Calculated properties

| Formula | Functional | Remark | Result |
|---|---|---|---|
| gas-phase bond fission of CoCl2Br yielding CoCl2 + Br | CCSD(T)//ωB97X-D3(BJ) | not checked against measurements; some of this molecule's thresholds have a large triples correction | BDE(0 K) 1.27 eV |
| bromine adatom on a free-standing trigonal-prismatic (2H) MoS2 monolayer | HSE | such sites, shapes and spins missed their lab check | overall spin moment when the charge is +1 0.0 μ_B; nearest-neighbor distance of the Br atom (to S) in the +1 charge state 2.17 Å; height of the Br atom above the outermost atomic plane (q = +1) 2.07 Å; atomic charge of Br by Bader partitioning, total charge +1 0.06 e; overall spin moment when the charge is 0 1 μ_B; nearest-neighbor distance of the Br atom (to S) in the 0 charge state 2.64 Å |